Simulation summary

formula	functional	remark	thermodynamic threshold energy at 0 K [eV]
gas-phase dissociative electron attachment e⁻ + Te(NH2)(NEt2) → Te(NEt2) + NH2⁻	ωB97M-V//ωB97X-D3(BJ)	not checked against measurements	1.52